DFT results

Crystal	Symmetry	System	Functional	Result
MgV2O4	I41/a	temperature: 300	Boltzmann equation in r²SCAN+U	mean width of the phonons, as a share of their frequency, in r2SCAN+U at 300 K 0.8 %; share of the lattice thermal conductivity that is tunnelling between modes in r2SCAN+U at 300 K 1.2 %
ZrSeS	P3m1	temperature: 300	Boltzmann equation in the hybrid HSE06+D3	mean lattice thermal conductivity at 300 K by the Boltzmann equation in HSE06 10.61 W/(m K); lattice thermal conductivity in its worst direction at 300 K by the Boltzmann equation in HSE06 4.28 W/(m K); ratio of the best direction's lattice thermal conductivity to the worst's at 300 K by the Boltzmann equation in HSE06 3.22; mean width of the phonons, as a share of their frequency, at 300 K by the Boltzmann equation in HSE06 1.90 %; share of the lattice thermal conductivity that is tunnelling between modes at 300 K by the Boltzmann equation in HSE06 1.00 %
bismuth indate	Pcca	-	HSE06 hybrid DFT	net magnetic moment 0.00 μB/atom
Zn<sub>5</sub>TeSe<sub>4</sub>	I-4m2	-	r2SCAN meta-GGA	net magnetic moment 0.00 μB/atom
NiGeTeO<sub>6</sub>	P-31c	-	r²SCAN+U	calculated least direct gap 3.29 eV
HgAg<sub>2</sub>SiSeS<sub>3</sub>	Cm	-	r²SCANh	volume 23.1 Å³/atom
Ti4VGe3	I4/mcm	-	r2SCAN meta-GGA	largest atomic moment 0.90 μB; magnetisation 0.00 T; size of the spin polarisation at Fermi level 0.00 %; lead of parallel spins over the best other order -27 meV per magnetic atom
Zn<sub>3</sub>AuSr<sub>4</sub>	P4/mmm	-	r2SCAN meta-GGA	volume 28.8 Å³/atom
Ga<sub>2</sub>NiZr<sub>6</sub>	P-62m	-	r2SCAN meta-GGA	density 6.90 g/cm³; energy above competing phases 11 meV/atom; cohesive energy 5.38 eV/atom; states at Fermi level 1.04 per eV per atom
RhLaSe<sub>3</sub>	Pnma	-	r²SCAN, harmonic	lowest optical phonon at Γ (negative if imaginary) by r2SCAN 49 cm⁻¹; highest phonon at Γ without the LO shift by r2SCAN 242 cm⁻¹; lowest phonon among the waves that double the cell (negative if imaginary) by r2SCAN 27 cm⁻¹; most imaginary phonon (negative, or 0 if there is none) by r2SCAN 0 cm⁻¹; top of the phonon spectrum by r2SCAN 245 cm⁻¹; mean phonon frequency by r2SCAN 148 cm⁻¹
BaSr2Sn3O9	C2	(101) surface	r²SCAN+rVV10	surface energy 1.47 J/m2
Mn<sub>6</sub>YGe<sub>6</sub>	P6/mmm	-	r²SCAN+DMFT at 600 K with a fixed double counting	resistivity's change with a tenth of the assumed scattering rate 5 %; paramagnet's power factor at 600 K by DMFT 0.1 μW/(cm K²); paramagnet's electronic thermal conductivity at 600 K by DMFT 7.9 W/(m K)
InTl<sub>2</sub>La	P4/mmm	-	r2SCAN meta-GGA	formation energy -0.47 eV/atom
RhTmO<sub>3</sub>	Pnma	(210) slab	r²SCAN+rVV10	surface energy 2.44 J/m2
Ir<sub>7</sub>Sc<sub>4</sub>Si<sub>6</sub>	Im-3m	-	Ziman's formula (on r²SCAN's electron-phonon coupling, with PBEsol's spin-orbit correction)	rise of the phonon-limited resistivity with temperature at 300 K 0.383 % per K
bismuth(III) sulfide	R-3m	-	r2SCAN meta-GGA	electron-phonon coupling λ with 0.05 holes per atom in r2SCAN 0.392; logarithmic mean energy of the phonons that couple with 0.05 holes per atom in r2SCAN 12.5 meV; superconducting temperature by anisotropic theory with 0.05 holes per atom in r2SCAN 0.5 K; superconducting temperature with 0.05 holes per atom in r2SCAN 0.4 K